Calculated properties

- cubic InN, P at the In position (P_{In}), 1/16 substitution: mBEEF (remark: doubtful) energy of substitution 0.2 eV
- orthorhombic GaAl3P2Sb2 in Amm2: DFT (r2SCAN) cell length a 4.108 angstrom, lattice parameter b 8.211 angstrom, cell length c 11.66 angstrom
- FrK2CrO4 in I-42m, (100) surface, 6.4 Å film: DFT (r2SCAN) ionization potential 1.5 eV
- hexagonal Fe3Al (10-11) in P63/mmc, 9.0 Å thick film: hybrid DFT (HSE06) work function Φ 4.0 eV
- orthorhombic Y2Zn3Ge in Fmmm, neutral Ne interstitial defect (Ne_{i}), 36-site supercell, all Δμ = 0 relative to the elemental phases: optPBE-vdW (remark: doubtful: it includes the strain energy of another functional's geometry) energy of formation 2.8 eV
- orthorhombic TiPdSi (010) in Pnma, 5.6 Å thick film: DFT-PBEsol work function Φ 4.5 eV
- orthorhombic Cd3ZnS3Se in Amm2, Au at the Cd position (Au_{Cd}) (next to 2 S and 2 Se), 1/12 substitution: DFT (LDA) (remark: doubtful: it includes the strain energy of another functional's geometry) energy of substitution 2.1 eV
- A15 Cr3Rh: PBEsol+DMFT largest paramagnetic-state d-shell local moment at long times 0.522 μ_B, max. d-shell μ_inst 2.094 μ_B